DFT results

orthorhombic Fe4ScLuC4 (F222); SOGGA11; N(E) within ~0.4 eV of E_F 0.637 states/eV per atom
triclinic Nb5ZrC5 (P-1); HSE06; N(E) within ~0.4 eV of E_F 0.294 states/eV per atom
cubic ordered Nb3Te0.5S0.5 (Pm-3); AM05; N(E) within ~0.4 eV of E_F 0.556 states/eV per atom
cubic AlCuCoTi (F-43m), zinc-on-copper substitution (ZnCu), 1 in 8; HSE03; N(E) within ~0.4 eV of E_F 0.614 states/eV per atom
tetragonal Al4AuSc5 (P4/mmm); r²SCAN+SOC; N(E) within ~0.4 eV of E_F 0.617 states/eV per atom
tetragonal SnIr2SrSb (P4/nmm), arsenic-on-tin substitution (AsSn), 25% As; optB86b-vdW; N(E) within ~0.4 eV of E_F 0.578 states/eV per atom
trigonal HfSrB2C2 (P-3m1), neutral carbon vacancy (VC), 24-atom cell; PBEsol; N(E) within ~0.4 eV of E_F 0.280 states/eV per atom
hexagonal VTaSi (P-62m), neutral silicon on the vanadium site (Si_V), 27-atom cell; r2SCAN; N(E) within ~0.4 eV of E_F 0.537 states/eV per atom; spin polarisation near the Fermi level -16.07 %; net magnetic moment of the simulation cell (spin only) 7.794 μ_B; maximum site-projected spin moment 1.131 μ_B
α-Pd3Nb, cadmium-on-niobium substitution (CdNb), 11.1% Cd; LDA; N(E) within ~0.4 eV of E_F 0.537 states/eV per atom
HfAg3S4 (P-43m), neutral Hf vacancy, 32-atom cell; HSE06; N(E) within ~0.4 eV of E_F 0.568 states/eV per atom
cubic PdCo3N (Pm-3m), indium-on-palladium substitution (InPd), 1 in 8; PBEsol; N(E) within ~0.4 eV of E_F 1.062 states/eV per atom; spin polarisation near the Fermi level -60.53 %; net magnetic moment of the simulation cell (spin only) 36.9 μ_B; maximum site-projected spin moment 1.477 μ_B
Rb2PdAgF6 (I4/mmm), neutral F vacancy (site 2 of 2), 30-atom cell; SG4; N(E) within ~0.4 eV of E_F 0.239 states/eV per atom